Computed values

formula & case & functional & remark & unit-cell edge length a [Å] \\
\hline
rs-AlN with 25 cation% Cr & stress-free, Al$_{36}$Cr$_{12}$N$_{48}$ SQS supercell, one configuration & DFT-LDA & not checked against measurements; an electronic state is unsure & 4.026 \\